Computed values

RPBE predicts that Cu_Si at the (101) twin boundary of MnP-type NiSi (one solute atom per 1.01 nm²) (remark: not checked against measurements) has an energy of the solute at its most stable segregation site minus that on a substitutional site in bulk NiSi of -0.12 eV.